Calculated properties

| Crystal | Space group | Case | Method | Result |
|---|---|---|---|---|
| orthorhombic WNb | Cmmm | - | GGA-PBEsol | D(E) averaged from about 0.2 eV below to about 0.2 eV above E$_{F}$ 0.597 states/eV per atom; relative total energy (Cmme phase taken as zero) -14.85 meV per atom |
| tetragonal MoTaC$_{2}$ | P4/mmm | using the TaNbC$_{2}$ cell parameters | PET-OMat-S (machine-learned potential) | incompressibility 259 GPa |